First-principles data

1. Nb<sub>2</sub>O<sub>5</sub> glass, reaction Nb-O + NH3 → Nb-NH2 + H-O of one molecule with one Nb-O bond, for one representative 2.05 Å Nb–O bond, attacked Nb coordinated by 7 O, leaving O by 2 Nb, Nb–O–Nb angle 110°: PBE0-D3(BJ) on r²SCAN+rVV10 geometries (remark: not checked against measurements; a learned potential made the glass; other bonds change too; the search is unsure in glasses with a metal) relative energy ΔE of the reactant complex (free gas + empty glass = 0) -0.58 eV
2. amorphous SnO2, reaction Sn-O + H2 → Sn-H + H-O of one molecule with one Sn-O bond, at one 1.93 Å bond picked for a low transition state and for a low product, with the attacked Sn bonded to 5 O, and the leaving O to 2 Sn at an angle of 128° to the bond: rev-vdW-DF2 on r²SCAN+rVV10 geometries (remark: not checked against measurements; a learned potential made the glass; the search is unsure in glasses with a metal) relative energy ΔE of the reactant complex (free gas + empty glass = 0) 0.50 eV
3. amorphous SiO2 of low density, reaction Si-O + H2 → Si-H + H-O of one molecule with one Si-O bond, at one 1.61 Å bond picked as typical, with the attacked Si bonded to 4 O, and the leaving O to 2 Si at an angle of 125° to the bond: r²SCAN on r²SCAN+rVV10 geometries (remark: not checked against measurements; the glass is a bond-switching model) relative energy ΔE of the reactant complex (free gas + empty glass = 0) 0.04 eV
4. amorphous SrTiO3, reaction Ti-O + H2 → Ti-H + H-O of one molecule with one Ti-O bond, at one 1.98 Å bond picked for a low transition state, with the attacked Ti bonded to 5 O, and the leaving O to 3 Ti and 1 Sr at angles of 96°, 107° and 156° to the bond: rev-vdW-DF2 on r²SCAN+rVV10 geometries (remark: not checked against measurements; a learned potential made the glass; other bonds change too; the search is unsure in glasses with a metal) relative energy ΔE of the reactant complex (free gas + empty glass = 0) 0.38 eV
5. silicon-rich hydrogenated amorphous silicon nitride (SiN:H) with 13% H (modelled as Si52N56H16), reaction Si-Si + HCl → Si-Cl + H-Si of one molecule with one Si-Si bond, at one 2.28 Å bond picked as typical, with the attacked Si bonded to 2 N and 2 Si, and the leaving Si to 2 N and 2 Si at angles of 86°, 102° and 119° to the bond: r²SCAN+rVV10 (remark: not checked against measurements; the glass is a bond-switching model) relative energy ΔE of the reactant complex (free gas + empty glass = 0) 0.23 eV
6. organosilicate glass (SiCOH) with one methyl group to three Si (modelled as Si30C10O55H30), reaction Si-O + HBr → Si-Br + H-O of one molecule with one Si-O bond, at one 1.62 Å bond picked for a low transition state, with the attacked Si bonded to 4 O, and the leaving O to 2 Si at an angle of 122° to the bond: r²SCAN+rVV10 (remark: not checked against measurements; the glass is a bond-switching model) relative energy ΔE of the reactant complex (free gas + empty glass = 0) -0.44 eV
7. La<sub>2</sub>Si<sub>2</sub>O<sub>7</sub> glass, reaction La-O + NH3 → La-NH2 + H-O of one molecule with one La-O bond, breaking one 2.36 Å bond, chosen for its low saddle-point energy, between an attacked La with 7 O ligands and a leaving O linking 3 La at 109° and 110° to the bond: rev-vdW-DF2 on r²SCAN+rVV10 geometries (remark: not checked against measurements; a learned potential made the glass; other bonds change too; the search is unsure in glasses with a metal) relative energy ΔE of the reactant complex (free gas + empty glass = 0) 0.14 eV
8. Y<sub>2</sub>O<sub>3</sub> glass, reaction Y-O + NH3 → Y-NH2 + H-O of one molecule with one Y-O bond, breaking one 2.19 Å bond, chosen for its low saddle-point energy, between an attacked Y with 6 O ligands and a leaving O linking 3 Y at 113° and 124° to the bond: rev-vdW-DF2 on r²SCAN+rVV10 geometries (remark: not checked against measurements; a learned potential made the glass; other bonds change too; the search is unsure in glasses with a metal; includes a lasting rearrangement of the glass) relative energy ΔE of the reactant complex (free gas + empty glass = 0) -0.21 eV
9. HfSiO<sub>4</sub> glass, reaction Si-O + H2S → Si-SH + H-O of one molecule with one Si-O bond, for cleavage of one typical Si–O bond of length 1.66 Å, Si center bound to 4 O, departing O bound to 1 Si and 2 Hf, angles at O of 100° and 101° to the bond: PBE0-D3(BJ) on r²SCAN+rVV10 geometries (remark: not checked against measurements; a learned potential made the glass; the search is unsure in glasses with a metal) relative energy ΔE of the reactant complex (free gas + empty glass = 0) -0.02 eV
10. LaAlO<sub>3</sub> glass, reaction Al-O + H2S → Al-SH + H-O of one molecule with one Al-O bond, at one 1.73 Å bond between the attacked Al (bonded to 4 O) and the leaving O (bonded to 2 Al and 1 La, at 114° and 138° to the bond), selected for its low transition state: r²SCAN on r²SCAN+rVV10 geometries (remark: not checked against measurements; a learned potential made the glass; other bonds change too; the search is unsure in glasses with a metal; includes a lasting rearrangement of the glass) relative energy ΔE of the reactant complex (free gas + empty glass = 0) 1.44 eV
11. GeSe<sub>2</sub> glass, reaction Se-Se + HCl → Se-Cl + H-Se of one molecule with one Se-Se bond, at one 2.34 Å bond picked for a low transition state and for a low product, with the attacked Se bonded to 1 Se and 1 Ge, and the leaving Se to 1 Se and 1 Ge at an angle of 101° to the bond: r²SCAN+rVV10 (remark: not checked against measurements; a learned potential made the glass; counted from a lower form of the glass) relative energy ΔE of the reactant complex (free gas + empty glass = 0) -0.43 eV
12. organosilicate glass (SiCOH) with CH2 as a quarter of its bridges (modelled as Si32C16O48H32), reaction Si-C + CH3OH → Si-OCH3 + H-C of one molecule with one Si-C bond, at one 1.86 Å bond picked as typical, with the attacked Si bonded to 2 O and 2 C, and the leaving C to 2 H and 2 Si at angles of 108°, 110° and 118° to the bond: r²SCAN on r²SCAN+rVV10 geometries (remark: not checked against measurements; the glass is a bond-switching model) relative energy ΔE of the reactant complex (free gas + empty glass = 0) -0.34 eV
13. La<sub>2</sub>Hf<sub>2</sub>O<sub>7</sub> glass, reaction La-O + H2O → La-OH + H-O of one molecule with one La-O bond, one La–O bond (2.42 Å, chosen for a low saddle-point energy), La under attack 6-fold coordinated by O, leaving O shared by 1 Hf and 2 La at 104° and 131° to the bond: r²SCAN on r²SCAN+rVV10 geometries (remark: not checked against measurements; a learned potential made the glass; other bonds change too; the search is unsure in glasses with a metal; the energy may include a settling of the glass) relative energy ΔE of the reactant complex (free gas + empty glass = 0) -0.77 eV
14. Hf<sub>2</sub>Si<sub>2</sub>O<sub>5</sub>N<sub>2</sub> glass, reaction Hf-N + H2 → Hf-H + H-N of one molecule with one Hf-N bond, at one 2.01 Å Hf–N bond selected for a low transition-state energy, attacked Hf coordinated by 3 O and 2 N, leaving N by 4 Hf at 96°, 103° and 151° to that bond: rev-vdW-DF2 on r²SCAN+rVV10 geometries (remark: not checked against measurements; a learned potential made the glass; the search is unsure in glasses with a metal) relative energy ΔE of the reactant complex (free gas + empty glass = 0) 0.14 eV
15. Si<sub>30</sub>B<sub>8</sub>O<sub>72</sub> model of borosilicate glass with four B for every 15 Si, reaction Si-O + H2 → Si-H + H-O of one molecule with one Si-O bond, for one representative 1.63 Å Si–O bond, attacked Si coordinated by 4 O, leaving O by 2 Si, Si–O–Si angle 126°: rev-vdW-DF2 on r²SCAN+rVV10 geometries (remark: not checked against measurements; the glass is a bond-switching model) relative energy ΔE of the reactant complex (free gas + empty glass = 0) -0.04 eV
16. amorphous SiO2 with one OH group to six Si (modelled as Si36O75H6), reaction Si-O + HBr → Si-Br + H-O of one molecule with one Si-O bond, at one 1.63 Å bond picked for a low transition state, with the attacked Si bonded to 4 O, and the leaving O to 2 Si at an angle of 136° to the bond: PBE0-D3(BJ) on r²SCAN+rVV10 geometries (remark: not checked against measurements; the glass is a bond-switching model) relative energy ΔE of the reactant complex (free gas + empty glass = 0) -0.25 eV
17. amorphous sp²-BN, reaction B-N + H2S → B-SH + H-N of one molecule with one B-N bond, single typical site: bond length 1.46 Å, B under attack with 3 N neighbors, departing N with 3 B neighbors and angles to the bond of 121° and 129°: PBE0-D3(BJ) on r²SCAN+rVV10 geometries (remark: not checked against measurements; the glass is a bond-switching model) relative energy ΔE of the reactant complex (free gas + empty glass = 0) -0.50 eV